Simulation summary

crystal & symmetry & system & theory & remark & result & experimental value \\
\hline
B1 BaTe & - & - & DFT (r2SCAN) & - & a-axis lattice constant 7.063 Å; mass density 4.995 g/cc; average nearest-neighbor distance ⟨d$_{NN}$⟩ 3.531 Å; mean interatomic distance between barium and its 6 nearest neighbouring atoms 3.531 Å & a = 6.99 Å (rock-salt, 298 K), density 5.13 g/cm³ (298 K) \\
Cd2Hg3STe4 & Cm & -0.8% uniaxial strain along [010] & hybrid DFT (HSE06) & - & calculated minimum direct energy gap 0.347 eV & - \\
trigonal Sn$_{2}$Ag$_{2}$LaSr & P$\bar{3}$m1, #164 & - & hybrid DFT (HSE06) & - & formation energy -0.63 eV atom⁻¹ & - \\
NbP4 & C2/c & - & DFT (PBEsol) & - & N(E) within ~0.2 eV of E$_{F}$ 0.417 states/eV per atom; Voigt–Reuss–Hill shear modulus 60.10 GPa; Young's modulus (Voigt–Reuss–Hill average) 156.1 GPa; Poisson's ratio (Hill) 0.298; speed of sound (longitudinal, polycrystalline) 7.027 km/s; isotropic aggregate V$_{S}$ 3.766 km/s & - \\
monoclinic Ti$_{6}$Zr$_{3}$CN$_{2}$ & C2/m, #12 & - & hybrid DFT (HSE06) & - & N(E) within ~0.4 eV of E$_{F}$ 0.466 states/eV per atom; highest Γ-point phonon frequency of the simulation cell 665.9 cm-1; ΔE$_{mix}$ vs. Cmmm ZrTi$_{2}$N and Cmmm ZrTi$_{2}$C -1.488 meV/atom & - \\
cubic AgBa$_{2}$Sb & Fm$\bar{3}$m, #225 & - & DFT (r2SCAN) & - & lowest optical phonon frequency at Γ (imaginary shown as negative) 56.30 cm-1; lattice thermal conductivity at 300 K, averaged over x, y and z 1.179 W/(m K); mean phonon thermal conductivity κ$_{ph}$ at 300 K, excluding phonon-isotope scattering 1.183 W/(m K) & - \\
rhombohedral CrMo$_{2}$VO$_{6}$ & R3, #146 & at a pressure of 2 GPa & DFT (PBEsol) & - & lowest optical phonon frequency at Γ (imaginary shown as negative) 221.5 cm-1 & - \\
Sr2CoZnO2Se2 & P3m1 & -0.5% uniaxial strain along [11-20] & hybrid DFT (HSE06) & not the ground state; without LO-TO splitting & highest optical phonon frequency at Γ 630 cm-1 & - \\